{"compound": "bare TiN(100)", "system": "I atom (bonded to Ti of the surface) of reacted SiI4 (split into I3Si (on Ti) and I (on Ti)), coverage 0.86 per nm²", "method": "RPBE ΔSCF on r²SCAN+rVV10 geometries", "remark": "its lab check passed, but had no case like this; other products may be lower", "I 3d5/2 BE (vs. EF, one-point calibration to experiment) [eV]": 618.97}
{"compound": "the aqueous cleavage of the B-O bond of B(OH)2-OSi(OH)3 (a cluster model of borosilicate glass) by OH⁻", "system": "1 further explicit water, etchant at 1 mol/L, associative path", "method": "r²SCAN-D4/SMD//B3LYP-D4", "remark": "this method missed its lab check; with so few waters the barrier may be far off", "overall free-energy barrier ΔG‡ (25 °C, largest climb from the reactants or any earlier minimum) [kJ mol⁻¹]": 46.4, "lg(k/s⁻¹) per bond from Eyring theory at 25 °C and c(etchant) = 1 mol/L": 4.7}
{"compound": "gallium zinc oxide (amorphous, 1 Ga per 5 Zn)", "system": "O atom (bonded to 1 Ga and 2 Zn; 2.91 Å from the defect) at an O vacancy holding one H (charge +1; as H on metal; the missing O was bonded to 1 Ga and 2 Zn; nearest metals Ga at 1.8 Å, Zn at 1.9 Å, Zn at 2.4 Å, Zn at 3.3 Å and Zn at 3.6 Å)", "method": "LAK on r²SCAN geometries", "remark": "such values missed their lab check; a learned potential made the glass", "NQCC C_Q for ¹⁷O [MHz]": 4.51}
{"compound": "Al(111) surface alloy with 25 at.% Mo in the outermost layer", "method": "DFT (PBEsol)", "remark": "the added element's arrangement is assumed", "d-band center εd (top-layer Mo, vs. EF) [eV]": -0.06}
{"compound": "reaction MoO2(acac)2* → MoO2(CH3C(O)CC(CH3)O)(acac)* + H* on Mo(110) precovered with 1.1 acac per nm²", "system": "1.75 nm² cell, acac: acetylacetonate", "method": "optB88-vdW//rev-vdW-DF2", "remark": "the same calculation in rev-vdW-DF2 missed its lab check on clean surfaces' barriers; the program warned about an electronic state; the barrier may be far too high, as the path may not begin at the reactant's lowest pose; the search may have missed a lower arrangement of the layer", "reaction barrier measured from the adsorbed reactant [eV]": 0.90}
{"compound": "alpha-gallium nitride", "system": "defect pair of Li incorporated on the Ga sublattice and Sc incorporated on the Ga sublattice, charge 0, spin 1, about Cs symmetry, nucleus: Li with 4 N at 1.93 to 2.22 Å, part of the defect, 2.22 Å from the atom with the most spin", "method": "r²SCAN on HSE06 geometries", "⁷Li isotropic hyperfine coupling constant [MHz]": -8.16, "dipolar HFCC A_dip of ⁷Li (A∥ = A_iso + 2A_dip) [MHz]": -1.27, "⁷Li quadrupolar coupling constant CQ [MHz]": 0.33, "Voronoi spin population of the atom [electrons]": 0.048}
{"compound": "breaking of the Sc-N bond in a cluster model of ScN, ScF2(H2O)-NHSc(OH)2(H2O), by HF with H3O⁺ participation in the aqueous phase", "system": "microsolvated by 3 additional H2O, c(preassociated etchant) = 1 mol/L, entering ligand first adds to the metal center", "method": "ωB97M-V/C-PCM//B3LYP-D4", "remark": "this method missed its lab check; includes the metal's uptake of water; the metal may hold too few waters; forms with a further bridge, which can be much lower, were left out", "ΔG of the reactant complex vs. separated reactants (25 °C) [kJ mol⁻¹]": -199.7, "free energy of the Sc–F bond-forming transition state TS1 relative to the isolated reactants at 25 °C [kJ mol⁻¹]": -160.6, "Gibbs free energy of the intermediate (bond intact, new non-water ligand on the metal) relative to the separated reactants at 25 °C [kJ mol⁻¹]": -228.0, "relative Gibbs energy of TS2 (Sc-N cleavage and H transfer, 25 °C, separated reactants = 0) [kJ mol⁻¹]": -169.4, "ΔGPC relative to isolated reactants (T = 25 °C) [kJ mol⁻¹]": -307.1}
{"compound": "zircon-type ZrSiO4", "system": "As interstitial", "method": "r²SCAN with HSE06 band edges", "remark": "a lower state may be missing; a further charge may be stable", "most positive stable charge state [e]": 5, "lowest thermodynamically stable charge state [e]": -3}
{"compound": "interstitial N at the coincidence interface of NiAl(110) with N-terminated wurtzite AlN(000-1)", "system": "area per solute 0.93 nm², supercell with 8:11 surface cells, rotation angle 12.4°, in-plane strains in AlN of 3.7% and -2.7%", "method": "r2SCAN meta-GGA", "remark": "this method missed its lab check; an idealized interface, with no sites tried inside the AlN; on the faces it's nearly two separate defects; the conductor would break within itself first; includes a transfer of charge that parted faces wouldn't have", "Δ(2γ_int) per solute atom in the Rice-Wang model, solute on the AlN fracture surface (negative = embrittling) [eV]": 0.67, "solute effect on work of separation, ΔW_sep per unit area, solute on the AlN cleavage surface [J m⁻²]": 0.12}
{"compound": "oxygen interstitial in an ruthenium(0001)/amorphous HfO2/ruthenium(0001) stack", "system": "3.0 Å from the terminating plane of the electrode at interface 1, density per area 10.5×10¹³ cm⁻²", "method": "r2SCAN meta-GGA", "remark": "one site in one model; includes another atom's leaving its site; only one void was searched; not checked against measurements", "formation energy with the electron reservoir at the electrode Fermi level and O2 molecules as the atomic reservoir [eV]": -1.89}
{"compound": "monoclinic hafnium oxide", "system": "defect pair of N incorporated on the O sublattice and Sc incorporated on the Hf sublattice, charge -1, spin 1/2, on the O site with 4 Hf at a mean 2.20 Å, about C1 symmetry, nucleus: Hf with 6 O at 2.08 to 2.24 Å and 1 N at 2.19 Å, 2.19 Å from the atom with the most spin", "method": "HSE06 hybrid DFT", "remark": "this charge is never the stable one", "Voronoi spin population of the atom [electrons]": -0.007, "local s-channel spin population (PAW-sphere projection) [electrons]": -0.001, "net p-electron spin within the atom's projector augmented-wave sphere [electrons]": -0.001, "d contribution to the site's PAW-sphere spin magnetisation [electrons]": -0.008}
{"compound": "alpha-quartz SiO2", "space_group": "P3221", "system": "Al on Si's site next to interstitial Na, charge -1, spin 1/2, about C1 symmetry, nucleus: O with 2 Si at 1.59 to 1.71 Å, 1.71 Å from the atom with the most spin", "method": "DD-PBE0 on HSE06 geometries", "remark": "this charge is never the stable one", "¹⁷O isotropic hyperfine coupling constant [MHz]": -149, "anisotropic part b of the ¹⁷O hyperfine interaction (A∥ = a_iso + 2b) [MHz]": -15.1, "¹⁷O quadrupole coupling constant [MHz]": -4.39, "Voronoi spin population of the atom [electrons]": 0.117}